First-principles data

Compound; Symmetry; Method; CIE L*; CIELAB a*; b* (CIELAB color); Chroma in the CIE L*a*b* colour space
HfNiPt; P4/nmm; r²SCAN; 84; -1; 1; 1
TmRe2; P63/mmc; r²SCAN; 83; 2; 6; 6
CaAu2InAl; P4/nmm; r²SCAN; 88; -4; 6; 7
CoIrP; F-43m; r²SCAN; 79; -1; 12; 12
Bi2SbSe3; P-3m1; r2SCAN+rVV10; 78; -2; -7; 8
Sc4Hf4Zr; C2/m; r²SCAN; 79; -2; 1; 2
Sc2TaN3; Pnma; r²SCAN; 89; -9; 59; 60
Zr6RuN4; Cmcm; r²SCAN; 79; 0.00; 11; 11
TiCu4Zn; F-43m; r²SCAN; 82; 0.00; -7; 7
Mg3Ni4Al; P4/mmm; r²SCAN; 76; 4; 4; 6
Li2Sr3; P42/mnm; r²SCAN; 92; 0.00; 6; 6
Ta2Fe3Si; P6_3/mmc; r²SCAN; 79; 2; -2; 3